We ran r2SCAN on hexagonal CaAg₂In in P6₃/mmc, hexagonal and found that its mean atoms-in-molecules (AIM) charge on Ca is 1.41 e, its mean atoms-in-molecules (AIM) charge on Ag is -0.69 e and its mean atoms-in-molecules (AIM) charge on In is -0.02 e.

We ran r2SCAN on cubic PrRu₄Sb₁₂ in Im3̄, cubic and found that its density of states at the Fermi level is 0.49 per eV per atom.

When monoclinic ZnCrO₄ in P2₁/c, monoclinic is calculated with r2SCAN shifted to the HSE06 gap, the RI at 589 nm (vibration direction 9° from a) is 2.29, the index of refraction for b-polarized light (589 nm) is 2.30 and the refractive index at 589 nm nearly normal to the ab plane is 2.33.

When orthorhombic Rh₁₄IrCu in Amm2, orthorhombic is calculated with r2SCAN, the formation energy from the elements is 0.04 eV/atom.

We ran r2SCAN+U+rVV10 on monoclinic RbMgVBr₆ in C2, monoclinic and found that its ΔE_hull is 39 meV/atom and its density is 3.59 g/cc.

When rhombohedral Pb₉As₄S₁₅ in R3m, rhombohedral is calculated with r2SCAN+rVV10, the 6s-projected electron count per Pb site in the occupied bands is 1.9, the band center ε_6s − E_VBM of occupied Pb states is -6.84 eV, the 6p-projected electron count per Pb site in the occupied bands is 1.5, the 4s-projected electron count per As site in the occupied bands is 1.8, the band center ε_4s − E_VBM of occupied As states is -10.49 eV and the 4p-projected electron count per As site in the occupied bands is 2.8.

We ran r2SCAN on orthorhombic MgCoAl₃ in Pnma, orthorhombic and found that its mean atoms-in-molecules (AIM) charge on Mg is 1.52 e, its mean atoms-in-molecules (AIM) charge on Co is -4.29 e and its mean atoms-in-molecules (AIM) charge on Al is 0.92 e.

When the 119Sn Mössbauer spectrum of Sr2GaSnBi in Pmmn is calculated with r2SCAN+rVV10, the Sn isomer shift relative to CaSnO₃ or SnO₂ is 2.05 mm/s, the Sn Mössbauer ΔE_Q is -0.74 mm/s, the zz component of the Sn electric-field-gradient tensor in its principal axis system is 8.86 ×10²¹ V/m² and the EFG asymmetry parameter η at the Sn site is 0.24.